S₂Sb₂SnTe₂, two-dimensional structure, -1% equibiaxial in-plane strain
functional: PBEsol
nearest-neighbor distance averaged over all atoms: 2.849 Å
thickness t measured between outermost atomic centres: 10.19 Å
d_min(Te–first shell): 2.896 Å
maximum first-shell bond length around tellurium: 2.944 Å

MnZnS2 (Cm), +1% biaxial strain in the (001) plane, other dimensions held
functional: PBE
nearest-neighbor distance averaged over all atoms: 2.366 Å
d_min(Mn–first shell): 2.358 Å
maximum first-shell bond length around manganese: 2.424 Å

TiPt3Si4 (Pm), -2.25% biaxial strain in the (001) plane, other dimensions held
functional: r2SCAN
nearest-neighbor distance averaged over all atoms: 2.424 Å
d_min(Si–first shell): 2.382 Å
maximum first-shell bond length around silicon: 2.718 Å

CuIn3As2Se2 (P-4m2), +3% uniaxial strain along [110], other dimensions held
functional: PBEsol
nearest-neighbor distance averaged over all atoms: 2.568 Å
d_min(Se–first shell): 2.445 Å
maximum first-shell bond length around selenium: 2.664 Å

Pt2SSe3 (Cm), +1.6% biaxial strain in the (100) plane, other dimensions held
functional: PBE+D3(BJ)
nearest-neighbor distance averaged over all atoms: 2.486 Å
d_min(S–first shell): 2.434 Å
maximum first-shell bond length around sulfur: 2.454 Å

ordered Hf₀.₇₅Ti₀.₂₅N (Cmmm), +2% biaxial strain parallel to (100), zero out-of-plane strain
functional: r2SCAN
nearest-neighbor distance averaged over all atoms: 2.251 Å
d_min(Hf–first shell): 2.252 Å
maximum first-shell bond length around hafnium: 2.273 Å

ordered GeS₁.₂₅Se₀.₇₅ (P3m1), shear strain of +3.6% between the [11̄00] and [0001] directions
functional: PBE+D3(BJ)
nearest-neighbor distance averaged over all atoms: 2.464 Å
d_min(Se–first shell): 2.524 Å
maximum first-shell bond length around selenium: 2.547 Å

Sb₂SeTe₂, two-dimensional structure, +0.8% equibiaxial in-plane strain
functional: PBEsol
nearest-neighbor distance averaged over all atoms: 2.943 Å
thickness t measured between outermost atomic centres: 7.168 Å
d_min(Te–first shell): 2.979 Å
maximum first-shell bond length around tellurium: 3.137 Å

fluorite-type PtGa2 (Fm-3m)
functional: PBEsol
nearest-neighbor distance averaged over all atoms: 2.564 Å
a-axis lattice constant: 5.920 Å
mean bond length between the Ga site and its 4 nearest neighbours: 2.564 Å
experiment: a = 5.911 Å (fluorite)

SSeSn, two-dimensional structure, -1.2% equibiaxial in-plane strain
functional: PBEsol
nearest-neighbor distance averaged over all atoms: 2.614 Å
thickness t measured between outermost atomic centres: 3.093 Å
d_min(Sn–first shell): 2.583 Å
maximum first-shell bond length around tin: 2.674 Å

ZrTe2, sheet, +1% uniaxial strain along a shortest lattice vector
functional: PBE
nearest-neighbor distance averaged over all atoms: 2.909 Å
thickness t measured between outermost atomic centres: 3.589 Å
d_min(Te–first shell): 2.909 Å
maximum first-shell bond length around tellurium: 2.915 Å
in-plane lateral strain: -0.146 %

CoHgOSe (P3m1)
functional: PBEsol
remark: not the ground state
nearest-neighbor distance averaged over all atoms: 2.188 Å
a-axis lattice constant: 2.961 Å
cell parameter along the c axis: 8.921 Å
mean bond length between the Co site and its 3 nearest neighbours: 1.830 Å

BiGaGeTe₄, two-dimensional structure, keeping the GeBiSbTe₄ lattice
functional: PBEsol
nearest-neighbor distance averaged over all atoms: 2.887 Å
thickness t measured between outermost atomic centres: 10.35 Å
mean bond length between the Ga site and its 6 nearest neighbours: 2.886 Å

GaSb (P6₃mc), keeping the InSb lattice
functional: PBE
nearest-neighbor distance averaged over all atoms: 2.868 Å
mean bond length between the Ga site and its 4 nearest neighbours: 2.873 Å

CoHfSi₂ (Pmmm), keeping the HfTiSi₂ lattice
functional: PBEsol
nearest-neighbor distance averaged over all atoms: 2.682 Å
mean bond length between the Co site and its 12 nearest neighbours: 2.811 Å

ordered Ba₀.₅Sr₀.₅ZrO₃ (Amm2), +2% biaxial strain parallel to (001), zero out-of-plane strain
functional: PBEsol
nearest-neighbor distance averaged over all atoms: 2.230 Å
d_min(O–first shell): 2.078 Å
maximum first-shell bond length around oxygen: 2.149 Å